DFT results

rock salt BaO, on the r2SCAN structure / RPA / energy of formation -2.81 eV per atom [measured: formation enthalpy -553.5 kJ/mol]
chalcostibite CuSbS2 (Pnma) / HSE06+D3 / energy of formation -0.33 eV per atom [measured: formation enthalpy -119 kJ/mol, or -0.308 eV/atom (298 K, EMF)]